With PBEsol, we obtain for LaAg3Si (I4mm) a Debye temperature from elastic constants of 199.6 K.